r²SCAN predicts that an O atom (bonded to 2 In, 1 Ga and 1 Zn at 1.95 to 2.37 Å) in low-density a-InGaZnO4 (ρ = 5.53 g/cm³) (melt-quench model no. 7, without defects) (remark: such values missed their lab check; a learned potential made the glass) has a ¹⁷O C_Q of 2.89 MHz and a quadrupolar asymmetry parameter ηQ of 0.16.